1. low-k organosilicate glass (SiCOH) with a 1:3 CH3:Si ratio (Si30C10O55H30 supercell), one NH3 molecule, saddle point at one cell's diffusion bottleneck, centred 1.11 Å from the closest atom of the pristine glass, with a shortest contact of 2.08 Å (H–H): r2SCAN+rVV10 (remark: the glass is a bond-switching model; a lower path may be missing; the top is approximate, as no saddle converged) total Bader charge of the molecule 0.01 e, longest intramolecular bond length 1.018 Å, maximum atomic displacement of the glass 1.82 Å, energy cost of deforming the glass 0.53 eV
2. thermal ALD, film: Ti5Si3, starting surface: Ti5Si3(0001), mixed Si/Ti termination, pulse sequence: Ti(CH3)Cl3, Si2H6, doses: 10 Pa for 2 s then 100 Pa for 10 s, with 5 s purges: a mean-field microkinetic model on rev-vdW-DF2 (worse than guessing on published processes) (remark: this model missed its lab check; growth from the precursor alone may be false; the model has no sink for the precursor's carbon, so any that stays limits growth; saturation is unsure, as dense layers rebuild the surface; no growth of Ti5Si3, with solid TiC favoured; that may be false, as this functional puts deposition too far uphill) net GPC (Si, 100 °C) 0.00 atoms/nm², net GPC (Ti, 100 °C) 0.00 atoms/nm²
3. β-Si3N4(0001) termination carrying 6.0 OH + 6.0 NH per nm², N atom (in C8H25N4Zr; bonded to 2 C and Zr; accepting an H bond from O; one of 3 alike) of reacted Zr(NMe2)4 (turned into C8H25N4Zr (with H from the slab, on O)), surface coverage 0.67 nm⁻²: r2SCAN on r2SCAN+rVV10 geometries (remark: the surface is metastable, as it has a lower form; other products may be lower) ground-state Bader charge of N -1.28 e, QTAIM charge of N in the presence of the core hole, including the hole's charge -1.20 e, screening electrons gained by the adsorbate with the core hole (Bader count, which overstates charge transfer) 0.11, initial-state ΔBE(N 1s) range across like atoms (max − min) 0.30 eV
4. Mo substituting for Al at the coincidence interface of NiAl(110) with O-terminated α-quartz SiO2(0001), substituting for Al 3.5 Å from the interface plane, one solute atom per 1.74 nm², matched at 15:8 surface cells, rotated by 30°, SiO2 strained by 2.9% and 0.8%: r2SCAN meta-GGA (remark: not checked against measurements; an idealized interface, with no sites tried inside the SiO2; the partner has distorted) E_seg relative to a substitutional site in bulk NiAl (negative if bound) -0.66 eV
5. amorphous In-Zn oxide (In:Zn = 5:1), In atom (bonded to 5 O; 3.83 Å from the defect) at an O vacancy holding one H (charge +1; as H on metal; the missing O was bonded to 4 In; nearest metals In at 2.0 Å, In at 2.3 Å, In at 2.5 Å, In at 2.9 Å and Zn at 3.4 Å): r2SCAN meta-GGA (remark: such values missed their lab check, which had only other elements; a learned potential made the glass) ¹¹⁵In C_Q -277 MHz, ηQ 0.64
6. interstitial H near the interface of amorphous Al2O3 on monolayer MoS2, 0.1 Å into the monolayer MoS2 from interface 2, bonded to 1 O at charge +1, bonded to 1 Al at charge -1: HSE06+D3(BJ) (remark: one site in one model; shallow levels aren't counted; includes a wider rearrangement of the stack; its depth differs with its charge) q (stable for all EF in the 1L-MoS2 gap) 1 e
7. single In atom adsorbed at an A-type, square-microfaceted step of Co(0001): transition-state theory on r2SCAN+rVV10 with RPBE's prefactor (remark: this method missed its lab check on barriers; only a scale, as the barrier is under 3 kT) hop frequency per pathway along the bottom of the step at 100 °C 1.2e+11 s⁻¹, hop frequency per pathway along the bottom of the step at 250 °C 2.4e+11 s⁻¹, hop frequency per pathway along the bottom of the step at 400 °C 3.5e+11 s⁻¹
8. elementary step Si3H8* → SiH3SiHSiH3* + H* on RuSi(110) (CsCl structure, Ru/Si termination) precovered with 12.3 O nm⁻², surface cell area 0.97 nm²: harmonic transition-state theory on RPBE//rev-vdW-DF2 (remark: the layer has a lower arrangement that the search missed; the barrier may be too high, as the path starts above the reactants' lowest state; the surface itself rearranges; counts from the reactant's rearranged layer; the top may be too high, as its layer is in a higher form than the reactant's; the search may have missed a lower arrangement of the layer; may include a further rebuilding of the surface; a lower path, on which other bonds change too, may exist; any barrier to entering the layer is left out) log10 of the probability of reaction per impinging gas molecule at 300 °C, provided the layer does not block it -17.7
9. cubic ZnS (F-43m) with Cl on 6.25% of the S sites (1.6×10²¹ cm⁻³), periodic array of neutral dopants, at the undoped r2SCAN lattice: r2SCAN meta-GGA (remark: not checked against measurements) Δ_SOC(EF − EC) for the undoped host with rigid bands at the same electron concentration n 0.000 eV
10. OH-terminated SiO2(101) (α-cristobalite, single silanols, 4.9 OH nm⁻²), etch step (*O)3Si(CH3) + HF(g) + H2O(g) → (*O)3SiF + CH4(g) + H2O(g) (HF replacing CH3, with H2O as the proton's relay), 1.63 nm² surface cell: r2SCAN+rVV10 (remark: other bonds change too) zero-point energy correction to the barrier relative to the adsorbed reactant -0.06 eV, change in zero-point energy from the separated reactants to the transition state 0.13 eV, zero-point energy correction to the reaction energy from separated reactants to separated products 0.05 eV
11. a-Si2N2O bearing 1.7 NH2, 3.4 OH and 3.4 NH per nm², recoil ejection of Si(NH2) from the surface, 21.56 eV recoil of Si(NH2) as a whole along the outward surface normal, with 2 Si-O and 1 Si-N bonds to the surface and Si 2.33 Å below the highest atom, 1.18 nm² cell, 0 K, single trajectory: r2SCAN molecular dynamics (remark: a learned potential made the glass) maximum slab-atom displacement d_max as the Si(NH2) clears the surface 2.22 Å
12. reaction [CH3][N]1[Si]2[N]([CH3])[C]12[CH3]* → cyclo[C(CH3)(NCH3)N(CH3)Si]* on Ni/Si-terminated NiSi(010) (axes b < a < c): harmonic transition-state theory on r2SCAN+rVV10//rev-vdW-DF2 (remark: the same calculation in rev-vdW-DF2 missed its lab check on barriers; further bonds break past the saddle) log10(k1/s⁻¹), forward step, T = 200 °C 8.7, log10(k1/s⁻¹), forward step, T = 300 °C 9.3, log10(k1/s⁻¹), forward step, T = 400 °C 9.7
13. Hf(NMe2)4 adsorbed on fluorinated monoclinic ZrO2(001), with 7.5 bridging F per nm², coverage 0.93 per nm², intact: RPBE-D3//r2SCAN+rVV10 (remark: not checked against measurements) adsorption energy, defined as E(adsorbate/surface) − E(surface) − E(free adsorbate) -2.52 eV
14. zinc-blende BP (F-43m), Se on P's site, in the growth that favours it most, with chemical potentials relative to the elements of -0.21 eV for Se and -0.7 eV for P: r2SCAN with HSE06 band edges (remark: not checked against measurements) energy of formation for net charge +1 with the electron chemical potential at the VBM 0.38 eV, formation energy ΔEf with the Fermi level at the center of the bandgap 1.36 eV
15. reaction Al(acac)Cl* → AlCl* + acac* on Al/Cu-terminated θ-CuAl2(101), acac: acetylacetonate: r2SCAN+rVV10//rev-vdW-DF2 (remark: this method puts whole depositions too far uphill) reaction energy E_rxn, non-interacting separate adsorbates 0.79 eV
16. 4H-SiC (P6_3mc, #186), B_{C}–S_{C} pair, 4H polytype, charge 0, spin 1/2, on the hexagonal site of C and the quasi-cubic site of C, about C1 symmetry, nucleus: S with 4 Si at 2.16 to 2.28 Å, part of the defect, 2.28 Å from the atom with the most spin: HSE06 hybrid DFT (remark: probably depends on the cell's size; the isotropic part lacks core polarization) isotropic hyperfine parameter a for ³³S 51.7 MHz, ³³S anisotropic hf interaction constant b (A_parallel = a_iso + 2b) 1.67 MHz
17. free-standing single-layer hexagonal BN, one impact of a neutral 5 eV H atom, incident along the normal, on a line that passes 0.71 Å from B at the top and 0.73 Å from N at the top, slab at 0 K: r2SCAN molecular dynamics (remark: one trajectory, not a mean) maximum depth d_max of H below the topmost host atom (negative above it) -0.63 Å, projectile–B distance of closest approach 0.95 Å, projectile–N distance of closest approach 1.00 Å, maximum recoil energy of any B target atom 0.50 eV, maximum recoil energy of any N target atom 0.38 eV
18. amorphous phase of In-Ga-Zn-O with 1:2:1 cation stoichiometry, Ga atom (bonded to 4 O; 3.45 Å from the defect) at an O vacancy (charge 0; the missing O was bonded to 1 In and 2 Zn; nearest metals Zn at 1.6 Å, In at 1.6 Å, Zn at 1.9 Å, Ga at 3.4 Å and Ga at 3.6 Å): r2SCAN meta-GGA (remark: not checked against measurements; a learned potential made the glass; with the core hole its sign may differ) ΔEB(Ga 1s, initial state) with respect to the pristine-film Ga average 0.39 eV, initial-state gallium 1s core-electron binding energy minus that of the same atom without the defect -0.10 eV
19. Sb in place of one Al atom in the top plane of the Al-terminated NiAl(100) surface: BEEF-vdW on rescaled rev-vdW-DF2 geometries (remark: the same calculation in rev-vdW-DF2 missed its lab check on pure metals; run without spin, though it may be magnetic; metastable, as the impurity lies lower away from the site) energy of segregation from the corresponding site 5.7 Å deep to this site (negative if favorable) -2.44 eV
20. Si–Ge bond scission in SiH2(OH)-GeH3, a molecular model of SiGe, via acidic hydrolysis with H3O⁺ in water, extra explicit H2O: 3, etchant: 1 mol/L, pathway: direct, no adduct: ωB97M-V/C-PCM//B3LYP-D4 (remark: this method missed its lab check; the change with temperature is unreliable; probably too high, as the hydronium must stay beside the bond; ωB97M-V's barriers for Ge and SiGe are far above those from measured etch rates) lg(k/s⁻¹) per bond from Eyring theory at 80 °C and c(etchant) = 1 mol/L -10.6, lg(k/s⁻¹) per bond from Eyring theory at 160 °C and c(etchant) = 1 mol/L -8.1
21. H-terminated Si0.5Ge0.5(100)-(2×1) with one H per dimer atom, etch step (*Ge)(*Si)(*SiH)GeH + HF(g) → (*Ge)(*SiH)GeHF + *SiH (HF breaking the Ge-Si back bond), Ge with H at 1.54 Å, Si at 2.40 and 2.46 Å and Ge at 2.44 Å in the initial state, 2.40 Å bond ruptured, 1.22 nm² per cell: transition-state theory on HSE06-D3(BJ)//r2SCAN+rVV10 (remark: r2SCAN+rVV10 missed its lab check on barriers; one random arrangement of the alloy) base-10 logarithm of the reaction rate in s⁻¹ per unoccupied site, starting from the gaseous reactant at 1 Torr and 25 °C -25.9, base-10 logarithm of the reaction rate in s⁻¹ per unoccupied site, starting from the gaseous reactant at 1 Torr and 250 °C -13.4, base-10 logarithm of the reaction rate in s⁻¹ per unoccupied site, starting from the gaseous reactant at 1 Torr and 600 °C -6.6, log10 k (k in s⁻¹, reaction from the adsorbed state, 25 °C) -19.8, log10 k (k in s⁻¹, reaction from the adsorbed state, 250 °C) -6.2
22. aqueous conversion of [Mg(C6H6O7)(H2O)3] (octahedral, singlet, ligand bound by 1 alcohol OH and 2 carboxyl O, protonated at carboxyl O and coordinated alcohol O) to [Mg(C6H6O7)(H2O)4] (octahedral, singlet, ligand bound by 1 alcohol OH and 1 carboxyl O, protonated at carboxyl O and coordinated alcohol O), balanced by liquid water; ligand, in any protonation state: citrate: LC-ωPBE-D3(BJ)/SMD//B3LYP-D4 with no outer waters (remark: not checked against measurements) standard Gibbs energy change (ΔG°, 25 °C) 33.0 kJ/mol
23. c-In2O3, W_{In}–V_{In} pair, charge +1, spin 1/2, on the In site with 6 O at a mean 2.18 Å and the In site with 6 O at a mean 2.19 Å, about C1 symmetry, nucleus: In with 6 O at 2.15 to 2.20 Å, 4.51 Å from the atom with the most spin: PBEsol on HSE06 geometries (remark: this charge is never the stable one) NQCC of ¹¹⁵In 140 MHz, Voronoi atomic spin population ρ 0.001 electrons
24. gas-phase protolysis Pt(CH3)3Cp + N2H4 → Pt(NH2NH)(CH3)3 + CpH: PW6B95-D3(BJ)//ωB97X-D3(BJ) (remark: the same calculation in ωB97M-V missed its lab check on activation energies; the saddle lies below the separated products) activation enthalpy ΔH‡ at 298 K for the singlet pathway from isolated reactants 94.2 kJ/mol
25. pristine Al(111), Cl atom (in Cl3Ti; bonded to Ti, and to Al of the surface; one of 2 alike) of the adsorbed product of the step TiCl4 → TiCl3* + Cl*, surface coverage 0.91 nm⁻²: PBEsol ΔSCF on r2SCAN+rVV10 geometries (remark: its lab check passed, but had no case like this; the product may have lower forms) Cl 2p3/2 core-level binding energy relative to EF (calibrated against one experimental peak) 199.01 eV
26. TS of the protolysis SiH2I2(g) + CH3CH2OH(g) → SiH2IOCH2CH3(g) + HI(g), on the singlet potential energy surface: ωB97X-D3(BJ) distance between the Si and I atoms of the bond being broken 2.93 Å, Si–I Mayer BO (bond being broken) 0.53, distance between the H and O atoms of the bond being broken 1.03 Å, H–O Mayer BO (bond being broken) 0.73, distance between the Si and O atoms of the bond being made 1.79 Å, Mayer's bond order for the nascent silicon-oxygen bond 0.76
27. TiN (Fm-3m, #225), ordered alloy with chlorine at a site fraction x = 1/8 on the nitrogen sublattice, neutral Ti8N7Cl cell of symmetry Fm-3m, in tension along [100], other stresses relaxed: r2SCAN meta-GGA transverse strain perpendicular to the loading direction and to [010] at 15% tensile strain -2.3 %, transverse strain perpendicular to the loading direction and to [010] at 17.5% tensile strain -2.6 %, transverse strain perpendicular to the loading direction and to [010] at 20% tensile strain -2.8 %, transverse strain perpendicular to the loading direction and to [010] at 22.5% tensile strain -3.1 %
28. IrO2 (P4_2/mnm, #136), P_{i}, energetically preferred site: P bonded to 3 O, host Ir pushed off lattice sites, relative to gaseous P2: RPBE on rescaled r2SCAN geometries (remark: not checked against measurements) E_sol (no ZPE) 1.33 eV, E_sol incl. r2SCAN ZPE 1.43 eV
29. ScAl (Pm-3m, #221), migration of the helium interstitial: PBEsol on rescaled r2SCAN geometries (remark: not checked against measurements) migration barrier for 3D diffusion without ZPE correction 0.38 eV, energy barrier to diffusion in 3D with zero-point vibrational energy from r2SCAN 0.36 eV
30. dissociation of adsorbed HI into adsorbed H and I on Ru(0001) with 11.8 preadsorbed O atoms per nm², surface cell area 1.02 nm²: rev-vdW-DF2 (remark: this method missed its lab check on clean surfaces' barriers; the clean surface's value is doubtful; the saddle is mainly another motion than the bond's breaking) TS energy shift, covered minus clean surface, gas-referenced 0.45 eV
31. Rh(CH2CHCH2)(CO)2* → Rh(CH2CHCH)(CO)2* + H* step on RhSi(011) with Si termination, MnP prototype, axes b < a < c, and 20.2 Rh per nm² preadsorbed, surface cell area 1.58 nm²: r2SCAN+rVV10//rev-vdW-DF2 (remark: the same calculation in rev-vdW-DF2 missed its lab check on clean surfaces' barriers; the barrier may be too high, as the path starts above the reactants' lowest state) transition-state level on the energy profile, with the gas-phase reactant as zero -4.30 eV
32. hafnon (HfSiO4), N_{O}–P_{Si} pair, charge -1, spin 1/2, about C1 symmetry, nucleus: O with 1 Si at 1.61 Å and 2 Hf at 2.18 to 2.19 Å, 2.19 Å from the atom with the most spin, the higher in isotropic coupling's size of 2 such: DD-PBE0 on HSE06 geometries (remark: this charge is never the stable one; the sign means little, as η is near 1) CQ(¹⁷O) -2.76 MHz